Computed values

Calculations on a (10-10)-oriented surface of Ca2 I1 N1 (P63/mmc) (terminated by I (out of Ca2I), with 2 Ca (out of Ca2I) and 2 N beneath, from the bulk band edges) with r2SCAN meta-GGA yield an E_vac − E_VBM of 5.54 eV.